Relaxed structures from a DFT study of atomic O adsorbed on Mo(110) precovered with 2.3 acac per nm²

They can include metastable forms and reference structures, such as a clean host or a free molecule. Learned potentials proposed many of the starting structures, and made any amorphous part.

A slab (C20H28Mo100O9), relaxed in rev-vdW-DF2 with the first 50 atoms held:
157
Lattice="13.6343 0 0 -4.5448 12.8545 0 0 0 25" pbc="T T F"
Mo 0 0 6
Mo 2.727 0 6
Mo 5.454 0 6
Mo 8.181 0 6
Mo 10.907 0 6
Mo -0.909 2.571 6
Mo 1.818 2.571 6
Mo 4.545 2.571 6
Mo 7.272 2.571 6
Mo 9.998 2.571 6
Mo -1.818 5.142 6
Mo 0.909 5.142 6
Mo 3.636 5.142 6
Mo 6.363 5.142 6
Mo 9.089 5.142 6
Mo -2.727 7.713 6
Mo 0 7.713 6
Mo 2.727 7.713 6
Mo 5.454 7.713 6
Mo 8.181 7.713 6
Mo -3.636 10.284 6
Mo -0.909 10.284 6
Mo 1.818 10.284 6
Mo 4.545 10.284 6
Mo 7.272 10.284 6
Mo 0.909 1.286 8.226
Mo 3.636 1.286 8.226
Mo 6.363 1.286 8.226
Mo 9.089 1.286 8.226
Mo 11.816 1.286 8.226
Mo 0 3.856 8.226
Mo 2.727 3.856 8.226
Mo 5.454 3.856 8.226
Mo 8.181 3.856 8.226
Mo 10.907 3.856 8.226
Mo -0.909 6.427 8.226
Mo 1.818 6.427 8.226
Mo 4.545 6.427 8.226
Mo 7.272 6.427 8.226
Mo 9.999 6.427 8.226
Mo -1.818 8.998 8.226
Mo 0.909 8.998 8.226
Mo 3.636 8.998 8.226
Mo 6.363 8.998 8.226
Mo 9.089 8.998 8.226
Mo -2.727 11.569 8.226
Mo 0 11.569 8.226
Mo 2.727 11.569 8.226
Mo 5.454 11.569 8.226
Mo 8.181 11.569 8.226
Mo 5.457 0.025 10.435
Mo 12.712 2.59 10.423
Mo 6.349 5.128 10.445
Mo 9.107 5.18 10.427
Mo 2.761 7.732 10.43
Mo 5.462 7.705 10.416
Mo -3.619 10.302 10.412
Mo 3.612 12.853 10.408
Mo -0.008 0.024 10.455
Mo 10.918 0.006 10.461
Mo 1.802 2.554 10.454
Mo 4.537 2.566 10.454
Mo 7.281 2.554 10.478
Mo 9.991 2.564 10.483
Mo 0.902 5.147 10.473
Mo 3.626 5.132 10.467
Mo -1.828 5.175 10.46
Mo -2.722 7.742 10.477
Mo -0.001 7.697 10.481
Mo 8.183 7.711 10.479
Mo -0.908 10.264 10.495
Mo 1.795 10.268 10.483
Mo 4.557 10.289 10.461
Mo 7.302 10.27 10.469
Mo -1.799 12.852 10.47
Mo 5.422 11.566 12.535
Mo 0.782 1.347 12.601
Mo 0.018 3.826 12.603
Mo 5.441 3.812 12.585
Mo 10.816 3.772 12.619
Mo 8.15 3.879 12.615
Mo 1.801 6.423 12.645
Mo 4.524 6.402 12.631
Mo 7.26 6.404 12.607
Mo 3.63 8.929 12.625
Mo 6.303 8.883 12.645
Mo 2.717 11.523 12.617
Mo 8.167 11.517 12.623
Mo -2.759 11.622 12.62
Mo 9.06 1.102 12.667
Mo 3.617 1.23 12.68
Mo 6.331 1.345 12.653
Mo 11.773 1.286 12.696
Mo 2.692 3.789 12.656
Mo -1.004 6.335 12.687
Mo 10.002 6.425 12.653
Mo 0.99 8.948 12.675
Mo -1.773 9.105 12.659
Mo 9.173 9.065 12.703
Mo 0.089 11.636 12.69
O 2.128 0.386 13.816
O 6.713 10.643 14.025
O 4.181 4.769 14.085
O -0.295 9.743 14.14
O 10.486 1.168 14.348
O 7.772 1.593 14.284
O -0.437 5.141 14.333
O 8.655 6.436 14.314
O 2.424 9.173 14.347
C 1.933 5.209 14.478
C 3.282 5.805 14.543
C 7.884 8.682 14.458
C 7.989 10.156 14.524
C 10.669 2.541 14.606
C 8.033 2.932 14.631
C 9.439 3.387 14.589
C 0.674 5.948 14.633
C 9.011 7.761 14.63
H 1.881 4.109 14.742
H 6.859 8.266 14.72
C 2.621 10.532 14.667
C 1.423 11.365 14.744
C 0.015 10.979 14.754
H 9.565 4.309 15.17
H 1.585 12.3 15.291
H 6.094 3.239 15.534
H 4.589 10.194 15.493
H 12.54 2.221 15.634
H 4.885 6.747 15.634
H -1.958 11.256 15.557
H 8.383 11.998 15.591
C 7.155 3.441 15.749
H 10.739 7.057 15.687
H -0.546 7.39 15.663
C 3.666 10.739 15.741
C 11.597 2.771 15.779
C 3.817 6.511 15.767
C 0.418 6.877 15.795
C 9.947 7.811 15.815
C 8.406 10.91 15.766
H 3.913 11.807 15.837
H 11.84 3.837 15.885
H 7.286 4.524 15.883
H 3.286 7.458 15.928
H 1.194 7.648 15.873
H 10.431 8.791 15.913
C -0.909 11.373 15.865
H 9.428 10.64 16.059
H -0.758 12.426 16.135
H 7.724 10.676 16.604
H 11.117 2.413 16.708
H 7.42 2.933 16.697
H 3.707 5.871 16.661
H 0.382 6.302 16.74
H 3.292 10.374 16.716
H 9.4 7.589 16.751
H -0.726 10.746 16.758

A slab (C20H28Mo100O9), relaxed in rev-vdW-DF2 with the first 50 atoms held:
157
Lattice="13.6343 0 0 -4.5448 12.8545 0 0 0 25" pbc="T T F"
Mo 0 0 6
Mo 2.727 0 6
Mo 5.454 0 6
Mo 8.181 0 6
Mo 10.907 0 6
Mo -0.909 2.571 6
Mo 1.818 2.571 6
Mo 4.545 2.571 6
Mo 7.272 2.571 6
Mo 9.998 2.571 6
Mo -1.818 5.142 6
Mo 0.909 5.142 6
Mo 3.636 5.142 6
Mo 6.363 5.142 6
Mo 9.089 5.142 6
Mo -2.727 7.713 6
Mo 0 7.713 6
Mo 2.727 7.713 6
Mo 5.454 7.713 6
Mo 8.181 7.713 6
Mo -3.636 10.284 6
Mo -0.909 10.284 6
Mo 1.818 10.284 6
Mo 4.545 10.284 6
Mo 7.272 10.284 6
Mo 0.909 1.286 8.226
Mo 3.636 1.286 8.226
Mo 6.363 1.286 8.226
Mo 9.089 1.286 8.226
Mo 11.816 1.286 8.226
Mo 0 3.856 8.226
Mo 2.727 3.856 8.226
Mo 5.454 3.856 8.226
Mo 8.181 3.856 8.226
Mo 10.907 3.856 8.226
Mo -0.909 6.427 8.226
Mo 1.818 6.427 8.226
Mo 4.545 6.427 8.226
Mo 7.272 6.427 8.226
Mo 9.999 6.427 8.226
Mo -1.818 8.998 8.226
Mo 0.909 8.998 8.226
Mo 3.636 8.998 8.226
Mo 6.363 8.998 8.226
Mo 9.089 8.998 8.226
Mo -2.727 11.569 8.226
Mo 0 11.569 8.226
Mo 2.727 11.569 8.226
Mo 5.454 11.569 8.226
Mo 8.181 11.569 8.226
Mo 10.902 0.003 10.419
Mo 7.305 2.598 10.423
Mo 0.949 5.125 10.431
Mo 3.641 5.136 10.444
Mo -1.788 5.166 10.431
Mo -0.9 10.295 10.414
Mo 7.281 10.314 10.433
Mo -1.811 12.832 10.409
Mo 3.632 12.835 10.447
Mo 0.004 0.006 10.466
Mo 5.436 -0.001 10.477
Mo 1.819 2.577 10.471
Mo 4.539 2.561 10.488
Mo 10.002 2.572 10.478
Mo 12.71 2.586 10.469
Mo 6.401 5.138 10.459
Mo 9.119 5.152 10.467
Mo 0.001 7.715 10.458
Mo 2.729 7.686 10.454
Mo 5.463 7.707 10.47
Mo 8.171 7.703 10.47
Mo 10.881 7.721 10.485
Mo 1.83 10.268 10.469
Mo 4.548 10.273 10.461
Mo 9.993 10.259 10.489
Mo 0.922 1.245 12.543
Mo -0.873 6.376 12.517
Mo 11.741 1.199 12.647
Mo 6.4 1.263 12.614
Mo 9.09 1.258 12.602
Mo 5.412 3.741 12.616
Mo -0.012 3.846 12.643
Mo 1.89 6.398 12.64
Mo 4.592 6.391 12.602
Mo 0.819 9.028 12.611
Mo 6.351 8.953 12.65
Mo -2.746 11.527 12.617
Mo 5.445 11.505 12.626
Mo 8.12 11.533 12.625
Mo 0.067 11.586 12.648
Mo 2.724 11.566 12.592
Mo 3.478 1.193 12.675
Mo 2.735 3.838 12.705
Mo 8.193 3.839 12.654
Mo 10.94 3.935 12.707
Mo 7.261 6.311 12.686
Mo 10.035 6.488 12.66
Mo 3.616 8.874 12.697
Mo -1.709 9.027 12.691
Mo 9.033 9.04 12.673
O 2.058 8.059 13.86
O -0.366 2.173 14.033
O 3.997 10.636 14.107
O 10.166 8.061 14.168
O 4.35 0.147 14.303
O 3.072 2.573 14.343
O 8.649 2.573 14.318
O 5.968 6.436 14.349
O 8.803 10.476 14.324
C 11.026 2.605 14.465
C 12.377 3.201 14.54
C 5.209 8.68 14.523
C 5.301 10.16 14.542
C 5.537 0.831 14.627
C 5.513 2.31 14.59
C 4.31 3.197 14.602
C 9.777 3.353 14.635
C 6.36 7.763 14.632
H 10.977 1.497 14.716
C -2.381 8.741 14.747
C -3.598 11.083 14.66
C -2.451 10.189 14.778
H 4.246 8.26 14.893
H 6.34 2.728 15.176
H -1.609 10.633 15.32
H -1.391 6.947 15.387
H 0.012 0.003 15.465
H 1.928 11.952 15.52
H 0.341 4.158 15.638
H 3.393 4.86 15.63
H 5.661 12.006 15.601
C 6.319 0.167 15.736
H 8.534 4.752 15.685
H 8.139 7.109 15.657
C 5.799 10.924 15.748
C -3.738 12.144 15.73
C -0.696 3.826 15.797
C 4.222 4.149 15.775
C 9.509 4.258 15.815
C 7.326 7.838 15.79
C -1.623 7.954 15.775
H -2.799 12.706 15.841
H 7.302 0.644 15.86
H 5.149 4.729 15.88
H 10.272 5.042 15.909
H 7.784 8.832 15.865
H 6.871 10.742 15.901
H -0.674 8.45 16.019
H -1.29 4.699 16.096
H -0.708 3.092 16.625
H 5.762 0.251 16.689
H 4.04 3.579 16.705
H 6.8 7.609 16.735
H -2.218 7.844 16.703
H 5.242 10.617 16.652
H -3.99 11.681 16.703
H 9.483 3.672 16.753

A slab (C20H28Mo100O9), relaxed in rev-vdW-DF2 with the first 50 atoms held:
157
Lattice="13.6343 0 0 -4.5448 12.8545 0 0 0 25" pbc="T T F"
Mo 0 0 6
Mo 2.727 0 6
Mo 5.454 0 6
Mo 8.181 0 6
Mo 10.907 0 6
Mo -0.909 2.571 6
Mo 1.818 2.571 6
Mo 4.545 2.571 6
Mo 7.272 2.571 6
Mo 9.998 2.571 6
Mo -1.818 5.142 6
Mo 0.909 5.142 6
Mo 3.636 5.142 6
Mo 6.363 5.142 6
Mo 9.089 5.142 6
Mo -2.727 7.713 6
Mo 0 7.713 6
Mo 2.727 7.713 6
Mo 5.454 7.713 6
Mo 8.181 7.713 6
Mo -3.636 10.284 6
Mo -0.909 10.284 6
Mo 1.818 10.284 6
Mo 4.545 10.284 6
Mo 7.272 10.284 6
Mo 0.909 1.286 8.226
Mo 3.636 1.286 8.226
Mo 6.363 1.286 8.226
Mo 9.089 1.286 8.226
Mo 11.816 1.286 8.226
Mo 0 3.856 8.226
Mo 2.727 3.856 8.226
Mo 5.454 3.856 8.226
Mo 8.181 3.856 8.226
Mo 10.907 3.856 8.226
Mo -0.909 6.427 8.226
Mo 1.818 6.427 8.226
Mo 4.545 6.427 8.226
Mo 7.272 6.427 8.226
Mo 9.999 6.427 8.226
Mo -1.818 8.998 8.226
Mo 0.909 8.998 8.226
Mo 3.636 8.998 8.226
Mo 6.363 8.998 8.226
Mo 9.089 8.998 8.226
Mo -2.727 11.569 8.226
Mo 0 11.569 8.226
Mo 2.727 11.569 8.226
Mo 5.454 11.569 8.226
Mo 8.181 11.569 8.226
Mo 0.019 0.014 10.435
Mo 5.449 0.022 10.417
Mo 4.531 2.579 10.425
Mo 12.712 2.566 10.425
Mo 9.107 5.151 10.42
Mo -2.724 7.709 10.448
Mo 0.029 7.736 10.444
Mo 2.714 7.736 10.448
Mo 4.562 10.269 10.406
Mo 10.907 0 10.497
Mo 1.834 2.574 10.463
Mo 7.278 2.566 10.479
Mo 9.996 2.572 10.476
Mo -1.787 5.115 10.475
Mo 0.916 5.122 10.475
Mo 3.64 5.15 10.467
Mo 6.381 5.132 10.481
Mo 5.442 7.706 10.46
Mo 8.189 7.724 10.45
Mo -0.906 10.278 10.466
Mo 1.833 10.307 10.467
Mo 7.275 10.276 10.485
Mo 9.985 10.275 10.451
Mo -1.793 12.835 10.458
Mo 3.657 12.845 10.481
Mo 0.889 1.259 12.511
Mo 9.989 6.408 12.541
Mo 2.772 11.51 12.541
Mo 3.647 1.23 12.635
Mo 11.792 1.166 12.618
Mo 6.344 1.257 12.576
Mo 10.952 3.918 12.631
Mo 7.298 6.32 12.614
Mo -0.891 6.437 12.612
Mo 4.601 6.41 12.553
Mo -1.875 8.99 12.615
Mo 6.31 8.977 12.59
Mo -2.712 11.487 12.638
Mo 9.034 1.272 12.729
Mo -0.023 3.672 12.662
Mo 5.373 3.733 12.662
Mo 2.672 3.847 12.715
Mo 8.247 3.836 12.703
Mo 1.812 6.368 12.704
Mo 3.633 8.946 12.656
Mo 9.041 8.879 12.69
Mo 0.854 9.028 12.717
Mo 5.398 11.458 12.712
Mo 8.225 11.512 12.693
Mo 0.067 11.576 12.683
O 2.284 8.087 13.875
O 10.476 0.337 14.107
O 2.23 0.401 14.064
O 5.811 5.468 14.05
O 7.626 1.226 14.341
O -1.298 4.116 14.313
O 7.675 8.915 14.321
O -0.53 8.976 14.345
O 1.423 3.714 14.371
C 6.947 3.498 14.458
C 7.094 4.968 14.526
C 7.02 11.193 14.504
C -1.183 11.258 14.466
C -1.044 12.731 14.536
C 1.594 5.08 14.648
C -1.043 5.462 14.618
C 0.362 5.921 14.602
C -0.092 10.28 14.647
C 7.198 12.653 14.551
C 8.032 2.53 14.667
H 5.908 3.119 14.724
C 8.096 10.213 14.659
H 5.976 10.823 14.76
H -2.203 10.869 14.75
H 0.486 6.854 15.165
H 10.63 5.859 15.426
H 12.276 1.653 15.531
H 3.852 1.693 15.643
H 7.571 6.796 15.593
C 12.328 0.568 15.714
H 3.465 4.774 15.68
C -1.947 6.015 15.696
H 1.604 9.539 15.743
H 9.804 9.452 15.729
H 13.39 0.316 15.841
C 3.981 0.606 15.771
C 2.522 5.326 15.818
C 7.532 5.71 15.768
H -1.778 7.092 15.831
C 0.833 10.316 15.842
H 5.047 0.412 15.946
H 9.627 1.737 15.866
C 8.92 2.575 15.89
H 9.499 3.506 15.936
H 2.757 6.397 15.905
C 9.003 10.197 15.866
H 1.336 11.288 15.926
H 9.466 11.175 16.044
H 8.531 5.38 16.078
H 6.826 5.509 16.595
H 3.407 0.29 16.662
H 11.79 0.337 16.652
H -1.753 5.499 16.656
H 8.309 2.491 16.807
H 2.048 4.986 16.757
H 8.423 9.917 16.765
H 0.262 10.133 16.771

A slab (C20H28Mo100O9), relaxed in rev-vdW-DF2 with the first 50 atoms held:
157
Lattice="13.6343 0 0 -4.5448 12.8545 0 0 0 25" pbc="T T F"
Mo 0 0 6
Mo 2.727 0 6
Mo 5.454 0 6
Mo 8.181 0 6
Mo 10.907 0 6
Mo -0.909 2.571 6
Mo 1.818 2.571 6
Mo 4.545 2.571 6
Mo 7.272 2.571 6
Mo 9.998 2.571 6
Mo -1.818 5.142 6
Mo 0.909 5.142 6
Mo 3.636 5.142 6
Mo 6.363 5.142 6
Mo 9.089 5.142 6
Mo -2.727 7.713 6
Mo 0 7.713 6
Mo 2.727 7.713 6
Mo 5.454 7.713 6
Mo 8.181 7.713 6
Mo -3.636 10.284 6
Mo -0.909 10.284 6
Mo 1.818 10.284 6
Mo 4.545 10.284 6
Mo 7.272 10.284 6
Mo 0.909 1.286 8.226
Mo 3.636 1.286 8.226
Mo 6.363 1.286 8.226
Mo 9.089 1.286 8.226
Mo 11.816 1.286 8.226
Mo 0 3.856 8.226
Mo 2.727 3.856 8.226
Mo 5.454 3.856 8.226
Mo 8.181 3.856 8.226
Mo 10.907 3.856 8.226
Mo -0.909 6.427 8.226
Mo 1.818 6.427 8.226
Mo 4.545 6.427 8.226
Mo 7.272 6.427 8.226
Mo 9.999 6.427 8.226
Mo -1.818 8.998 8.226
Mo 0.909 8.998 8.226
Mo 3.636 8.998 8.226
Mo 6.363 8.998 8.226
Mo 9.089 8.998 8.226
Mo -2.727 11.569 8.226
Mo 0 11.569 8.226
Mo 2.727 11.569 8.226
Mo 5.454 11.569 8.226
Mo 8.181 11.569 8.226
Mo 0.01 0.006 10.417
Mo 5.466 0.016 10.41
Mo 4.542 2.565 10.449
Mo 12.701 2.568 10.448
Mo 6.365 5.124 10.425
Mo 3.647 5.15 10.409
Mo 9.107 5.181 10.432
Mo 11.804 5.166 10.445
Mo 2.739 7.723 10.436
Mo 5.461 7.701 10.434
Mo -3.615 10.305 10.406
Mo 3.613 12.848 10.407
Mo 2.735 0.011 10.472
Mo 1.796 2.579 10.518
Mo 7.291 2.551 10.477
Mo 9.984 2.562 10.476
Mo 0.901 5.126 10.497
Mo -0.006 7.694 10.471
Mo 8.18 7.716 10.487
Mo -2.736 7.754 10.464
Mo -0.897 10.264 10.499
Mo 1.809 10.264 10.497
Mo 4.55 10.282 10.475
Mo 7.3 10.268 10.467
Mo 6.365 12.851 10.454
Mo 4.567 6.414 12.536
Mo 11.81 1.226 12.598
Mo 6.364 1.329 12.641
Mo 5.406 3.865 12.585
Mo 8.138 3.886 12.593
Mo -1.017 6.386 12.61
Mo 7.25 6.405 12.621
Mo 10.006 6.417 12.645
Mo 3.635 8.881 12.642
Mo -2.709 11.623 12.616
Mo 5.413 11.562 12.563
Mo 8.18 11.574 12.614
Mo 9.08 1.1 12.703
Mo 3.708 1.211 12.659
Mo 0.828 1.332 12.687
Mo 10.822 3.826 12.657
Mo -0.122 3.864 12.684
Mo 2.86 3.865 12.702
Mo 1.818 6.372 12.653
Mo 0.944 8.889 12.701
Mo 6.338 8.93 12.665
Mo -1.751 9.113 12.672
Mo 9.194 9.103 12.701
Mo 2.729 11.521 12.661
Mo 0.106 11.641 12.655
O 2.213 0.366 13.818
O 6.738 10.692 14.039
O 10.536 1.482 14.248
O 0.891 2.876 14.216
O 7.761 1.649 14.278
O -0.308 5.325 14.27
O 8.669 6.5 14.308
O 2.414 9.16 14.311
O -0.326 9.462 14.296
C 7.915 8.743 14.467
C 8.008 10.213 14.542
C 7.949 3.004 14.633
C 9.033 7.817 14.633
C 10.591 2.833 14.675
C 2.061 3.498 14.707
C 9.306 3.521 14.726
C 2.07 4.973 14.675
C 0.924 5.896 14.662
H 6.883 8.309 14.696
C 2.554 10.518 14.671
C -0.079 10.791 14.703
C 1.301 11.267 14.75
H 5.903 3.286 15.276
H 9.345 4.48 15.252
H 2.909 5.366 15.26
H 1.393 12.205 15.308
H 4.515 10.25 15.537
H -2.071 11.089 15.476
H 12.517 2.592 15.623
C 6.93 3.492 15.635
H 10.806 7.138 15.639
H 8.412 12.057 15.601
H 2.799 1.728 15.695
H -0.024 7.549 15.679
C 11.536 3.041 15.833
H 7.03 4.573 15.803
C 0.779 6.817 15.848
C 9.988 7.857 15.803
C 3.558 10.734 15.781
C 8.422 10.97 15.782
C -1.026 11.254 15.779
C 2.654 2.797 15.901
H 10.439 8.848 15.928
H 3.744 11.809 15.928
H 11.691 4.115 16.013
H 1.71 7.376 16.017
H -0.903 12.325 15.984
H 9.437 10.689 16.088
H 3.621 3.246 16.168
H 7.061 2.964 16.599
H 7.729 10.746 16.613
H 9.461 7.584 16.737
H 3.18 10.309 16.73
H -0.836 10.687 16.71
H 11.12 2.583 16.75
H 1.974 2.893 16.769
H 0.545 6.228 16.755

A slab (C20H28Mo100O8), relaxed in rev-vdW-DF2 with the first 50 atoms held:
156
Lattice="13.6343 0 0 -4.5448 12.8545 0 0 0 25" pbc="T T F"
Mo 0 0 6
Mo 2.727 0 6
Mo 5.454 0 6
Mo 8.181 0 6
Mo 10.907 0 6
Mo -0.909 2.571 6
Mo 1.818 2.571 6
Mo 4.545 2.571 6
Mo 7.272 2.571 6
Mo 9.998 2.571 6
Mo -1.818 5.142 6
Mo 0.909 5.142 6
Mo 3.636 5.142 6
Mo 6.363 5.142 6
Mo 9.089 5.142 6
Mo -2.727 7.713 6
Mo 0 7.713 6
Mo 2.727 7.713 6
Mo 5.454 7.713 6
Mo 8.181 7.713 6
Mo -3.636 10.284 6
Mo -0.909 10.284 6
Mo 1.818 10.284 6
Mo 4.545 10.284 6
Mo 7.272 10.284 6
Mo 0.909 1.286 8.226
Mo 3.636 1.286 8.226
Mo 6.363 1.286 8.226
Mo 9.089 1.286 8.226
Mo 11.816 1.286 8.226
Mo 0 3.856 8.226
Mo 2.727 3.856 8.226
Mo 5.454 3.856 8.226
Mo 8.181 3.856 8.226
Mo 10.907 3.856 8.226
Mo -0.909 6.427 8.226
Mo 1.818 6.427 8.226
Mo 4.545 6.427 8.226
Mo 7.272 6.427 8.226
Mo 9.999 6.427 8.226
Mo -1.818 8.998 8.226
Mo 0.909 8.998 8.226
Mo 3.636 8.998 8.226
Mo 6.363 8.998 8.226
Mo 9.089 8.998 8.226
Mo -2.727 11.569 8.226
Mo 0 11.569 8.226
Mo 2.727 11.569 8.226
Mo 5.454 11.569 8.226
Mo 8.181 11.569 8.226
Mo 5.451 0.019 10.428
Mo 8.155 0 10.41
Mo 13.62 0.028 10.436
Mo 1.797 2.561 10.44
Mo 12.717 2.579 10.441
Mo 6.351 5.133 10.443
Mo 9.107 5.179 10.423
Mo 2.754 7.734 10.431
Mo 5.46 7.709 10.416
Mo -3.623 10.313 10.43
Mo 10.915 0.003 10.469
Mo 4.529 2.573 10.461
Mo 7.278 2.554 10.475
Mo 9.992 2.563 10.487
Mo 0.903 5.144 10.481
Mo 3.627 5.14 10.47
Mo -1.829 5.173 10.461
Mo -2.723 7.741 10.47
Mo -0.005 7.696 10.475
Mo 8.184 7.716 10.476
Mo -0.896 10.261 10.492
Mo 1.792 10.273 10.487
Mo 4.548 10.292 10.463
Mo 7.293 10.273 10.469
Mo -1.81 12.853 10.451
Mo -2.783 11.618 12.536
Mo 5.409 11.565 12.542
Mo 0.852 1.303 12.576
Mo 3.627 1.258 12.597
Mo 0.015 3.807 12.606
Mo 5.457 3.845 12.584
Mo 10.822 3.772 12.623
Mo 8.156 3.883 12.61
Mo 1.796 6.426 12.641
Mo 4.514 6.415 12.63
Mo 7.261 6.418 12.602
Mo 3.616 8.938 12.623
Mo 6.3 8.897 12.645
Mo 2.686 11.54 12.614
Mo 8.163 11.531 12.647
Mo 9.057 1.107 12.673
Mo 11.786 1.264 12.696
Mo 6.336 1.357 12.657
Mo 2.673 3.762 12.693
Mo -1.002 6.337 12.687
Mo 9.992 6.423 12.654
Mo 0.96 8.964 12.667
Mo 9.155 9.044 12.708
Mo -1.777 9.061 12.655
Mo -0.013 11.698 12.709
O 6.704 10.645 14.036
O 4.166 4.759 14.073
O -0.337 9.743 14.143
O 10.492 1.197 14.339
O 7.768 1.596 14.29
O -0.44 5.132 14.328
O 8.648 6.438 14.32
O 2.393 9.208 14.33
C 1.929 5.21 14.476
C 3.278 5.81 14.532
C 7.871 8.684 14.471
C 7.976 10.157 14.541
C 10.662 2.572 14.609
C 8.021 2.94 14.629
C 9.424 3.402 14.597
C 0.669 5.945 14.628
C 9 7.763 14.639
H 6.848 8.265 14.728
C 2.569 10.57 14.659
H 1.882 4.112 14.758
C -0.039 10.976 14.758
C 1.358 11.376 14.769
H 9.541 4.327 15.174
H 1.51 12.312 15.318
H 6.074 3.242 15.517
H 4.553 10.262 15.462
H -2.042 11.305 15.456
H 12.538 2.27 15.636
H 4.886 6.753 15.617
H 8.334 11.989 15.633
C 7.133 3.45 15.738
H 10.74 7.07 15.685
H -0.555 7.383 15.658
C 3.622 10.784 15.726
C 11.584 2.8 15.787
C 3.82 6.513 15.755
C 0.411 6.872 15.79
C 9.941 7.815 15.82
C 8.375 10.9 15.796
C -1.006 11.393 15.825
H 3.851 11.855 15.834
H 11.808 3.869 15.909
H 7.257 4.534 15.868
H 3.287 7.457 15.921
H 1.185 7.646 15.863
H 10.414 8.8 15.923
H 9.4 10.642 16.09
H -0.836 12.44 16.107
H 3.718 5.87 16.648
H 7.693 10.641 16.627
H 11.109 2.42 16.71
H 7.392 2.947 16.69
H 0.38 6.299 16.735
H 3.265 10.4 16.701
H -0.895 10.758 16.725
H 9.399 7.581 16.756
